Calculated properties

orthorhombic NiWSi (001) surface (space group Pnma, no. 62), film thickness 3.5 Å; HSE; computed band gap 0.00 eV